Simulation summary

When Mn2Co4AlGe (R-3m) is calculated with DFT-r2SCAN, the lattice constant a is 4.011 Å, the lattice constant c is 19.65 Å, the density is 8.100 g/cm³ and the mean distance to the nearest neighbour is 2.445 Å.
When Sc3AuO6 (P-1) is calculated with DFT-PBEsol, the lattice constant a is 3.267 Å, the lattice constant b is 5.272 Å, the lattice constant c is 6.751 Å, the density is 6.256 g/cm³ and the mean distance to the nearest neighbour is 2.027 Å.
When C12H8AgN5O3 (C2) is calculated with r²SCAN+D3(BJ), the lattice constant a is 27.13 Å, the lattice constant b is 6.402 Å, the lattice constant c is 3.566 Å, the density is 2.032 g/cm³, the mean distance to the nearest neighbour is 1.193 Å and the β of the conventional cell is 93.68 °.
When Ga4PAsSb2 (Amm2) (at 1.5 GPa) is calculated with DFT-HSE06, the lattice constant a is 4.104 Å, the lattice constant b is 8.209 Å, the lattice constant c is 11.64 Å, the density is 5.319 g/cm³, the mean distance to the nearest neighbour is 2.466 Å and the shortest distance from Ga to its first shell of neighbours is 2.407 Å.